Simulation summary

Calculations on amorphous Ti37Zr27B20Si16 with DFT (r2SCAN) (remark: a learned potential made the glass) yield a density of 5.11 g/cm³.
Calculations on amorphous Si0.74Al0.26Ox with r²SCAN+rVV10 (remark: a learned potential made the glass) yield a density of 2.325 g/cm³, a modulus of elasticity of 74.578 GPa, an average coordination number of the cations of 4.014, a mean nearest-neighbour bond distance of 1.653 Å and a formation energy E_f of -2.984 eV per atom.
Calculations on amorphous Co–Y–Al–B (68 at.% Co, 19 at.% Y, 7 at.% Al and 6 at.% B) with DFT (r2SCAN) (remark: a learned potential made the glass) yield a density of 6.88 g/cm³.
With r²SCAN+rVV10, we obtain for amorphous Ge–As–Se–S (27 at.% Ge, 31 at.% As, 15 at.% Se and 27 at.% S) (remark: a learned potential made the glass) a density of 4.017 g/cm³, a modulus of elasticity of 25.303 GPa, a ⟨CN⟩ of 2.847, a mean nearest-neighbour bond distance of 2.382 Å and a formation energy E_f of -0.096 eV per atom.
With r²SCAN+rVV10, we obtain for amorphous Zn63In37 oxide (remark: a learned potential made the glass) a density of 6.089 g/cm³, a modulus of elasticity of 97.641 GPa, an average coordination number of the cations of 4.576, a mean nearest-neighbour bond distance of 2.054 Å and a formation energy E_f of -1.619 eV per atom.
Calculations on amorphous Ti79Pb21 oxide with r²SCAN+rVV10 (remark: a learned potential made the glass) yield a density of 5.117 g/cm³, a modulus of elasticity of 92.760 GPa, an average coordination number of the cations of 5.761, a mean nearest-neighbour bond distance of 2.099 Å and a formation energy E_f of -3.016 eV per atom.
With r²SCAN+rVV10, we obtain for amorphous Hf0.38Al0.36Zr0.26Ox (remark: a learned potential made the glass) a density of 6.505 g/cm³, a modulus of elasticity of 145.868 GPa, an average coordination number of the cations of 5.792, a mean nearest-neighbour bond distance of 2.030 Å and a formation energy E_f of -3.536 eV per atom.
With r²SCAN+rVV10, we obtain for amorphous Si70Y30 oxynitride with 36% N (remark: a learned potential made the glass) a density of 3.584 g/cm³, a modulus of elasticity of 120.927 GPa, an average coordination number of the cations of 4.714, a mean nearest-neighbour bond distance of 1.956 Å and a formation energy E_f of -2.508 eV per atom.
With r²SCAN+rVV10, we obtain for amorphous Al-Hf-Si-O-N (cation ratio Al:Hf:Si = 59:26:15, N/(N+O) = 0.32) (remark: a learned potential made the glass) a density of 5.17 g/cm³.
Calculations on amorphous Ge–Sb–Te–Se (24 at.% Ge, 43 at.% Sb, 7 at.% Te and 26 at.% Se) with r²SCAN+rVV10 (remark: a learned potential made the glass) yield a density of 5.547 g/cm³, a modulus of elasticity of 31.048 GPa, a ⟨CN⟩ of 3.010, a mean nearest-neighbour bond distance of 2.687 Å and a formation energy E_f of -0.007 eV per atom.
Calculations on amorphous Ta0.64Al0.19Hf0.17Ox with r²SCAN+rVV10 (remark: a learned potential made the glass) yield a density of 7.353 g/cm³, a modulus of elasticity of 109.219 GPa, an average coordination number of the cations of 5.606, a mean nearest-neighbour bond distance of 1.973 Å and a formation energy E_f of -3.156 eV per atom.
With a learned potential, we obtain for amorphous Sb–Te (24 at.% Sb and 76 at.% Te) a density of 6.071 g/cm³, an atomic number density ρ0 of 28.969 atoms/nm³ and a ⟨r⟩ of 3.126.